Calculated properties

With r²SCAN + spin-orbit coupling, we obtain for Cs3Na2I5 (Immm) a hole-band spin splitting of 0.00 meV, a spin-splitting parameter α of the valence band of 0.00 eV Å, a spin splitting of the conduction band of 0.00 meV and a coefficient α of the linear-in-k spin splitting in the conduction band of 0.00 eV Å.

With r²SCAN + spin-orbit coupling, we obtain for CsK$_3$Se$_2$ (Pmc2$_1$) a hole-band spin splitting of 0.00 meV and a spin splitting of the conduction band of 0.00 meV.